Formula  Symmetry  Theory  Remark  Highest Γ-point phonon frequency [cm^-1]
tetragonal CaRhZn<sub>5</sub>  P4/mmm  DFT-PBEsol  without LO-TO splitting  246